| Crystal | Case | Functional | Remark | Result |
|---|---|---|---|---|
| an isolated pair of neutral Ga and Sr atoms | lowest electronic state found, relative to the separate atoms | scalar-relativistic ωB97M-V | not checked against measurements | interaction potential at an internuclear distance of 0.25 Å 11905.5 eV; interaction potential at an internuclear distance of 0.3 Å 7643.3 eV; interaction potential at an internuclear distance of 0.35 Å 5125.6 eV; interaction potential at an internuclear distance of 0.4 Å 3583.0 eV; interaction potential at an internuclear distance of 0.45 Å 2553.4 eV; interaction potential at an internuclear distance of 0.5 Å 1870.9 eV |
| an isolated pair of neutral He and S atoms | lowest electronic state found, relative to the separate atoms | scalar-relativistic MP2 | not checked against measurements | interaction potential at an internuclear distance of 1.2 Å 3.148 eV; interaction potential at an internuclear distance of 1.3 Å 2.450 eV; interaction potential at an internuclear distance of 1.4 Å 2.087 eV; interaction potential at an internuclear distance of 1.5 Å 1.899 eV; interaction potential at an internuclear distance of 1.6 Å 1.802 eV; interaction potential at an internuclear distance of 1.8 Å 1.144 eV |